Computed values

With HSE06 on r2SCAN geometries, we obtain for an In atom (bonded to 5 O; 3.27 Å from the defect) at an O vacancy with one H 2.8 Å away (charge -1; as H on metal; the missing O was bonded to 3 In; the metals nearest to the vacant site are In at 1.4 Å, Zn at 2.0 Å, Zn at 2.4 Å, In at 2.5 Å and Zn at 3.2 Å) in amorphous InZnO_x (In/Zn = 2/1) (remark: such values missed their lab check, which had only other elements; a learned potential made the glass; the structure isn't a minimum in HSE06; it may ionize in a larger cell; metals trap two of the electrons, and in HSE06 such forms are almost never as stable as charge +1; the sign means little, as η is near 1) a ¹¹⁵In NMR quadrupolar coupling parameter C_Q of 194 MHz.
Calculations on an In atom (bonded to 4 O; to 5 O without the defect; 3.49 Å from the defect) at an O vacancy holding two H (charge +2; as one H on metal and a hydroxyl; the missing O was bonded to 2 In and 1 Ga; nearest metals Ga at 1.7 Å, In at 2.3 Å, In at 2.9 Å, In at 3.3 Å and Zn at 3.4 Å) in amorphous In-Ga-Zn oxide (In:Ga:Zn = 3:1:1) with LAK on r2SCAN geometries (remark: such values missed their lab check, which had only other elements; a learned potential made the glass; includes a lasting rearrangement of the glass) yield a ¹¹⁵In NMR quadrupolar coupling parameter C_Q of -268 MHz.
Calculations on an In atom (bonded to 5 O; 3.35 Å from the defect) at an O vacancy holding two H (charge +2; as one H on metal and a hydroxyl; the missing O was bonded to 2 Ga and 1 Zn; nearest metals Ga at 1.8 Å, Zn at 1.9 Å, Ga at 2.8 Å, Ga at 3.2 Å and In at 3.5 Å) in amorphous In-Ga-Zn oxide (In:Ga:Zn = 10:1:1) with LAK on r2SCAN geometries (remark: such values missed their lab check, which had only other elements; a learned potential made the glass) yield a ¹¹⁵In NMR quadrupolar coupling parameter C_Q of 252 MHz.
Calculations on an In atom (bonded to 5 O; 2.95 Å from the defect) at an O vacancy holding one H (charge +1; as H on metal; the missing O was bonded to 4 In; nearest metals In at 2.0 Å, In at 2.1 Å, In at 2.2 Å, In at 2.9 Å and In at 3.5 Å) in non-crystalline In₂O₃ with DFT-r2SCAN (remark: such values missed their lab check, which had only other elements; a learned potential made the glass) yield a ¹¹⁵In NMR quadrupolar coupling parameter C_Q of -362 MHz and an asymmetry parameter of the nuclear quadrupole interaction of 0.41.